First-principles data

SevenNet-l3i5 (machine-learned potential) gives Ni6SiSe2 (I4mm, No. 107) a volume per atom of 13.1 Å³/atom.
MACE-MPA-0+D3(BJ) (machine-learned potential) gives AlScBi2O6 (R3, No. 146) a volume per atom of 12.5 Å³/atom.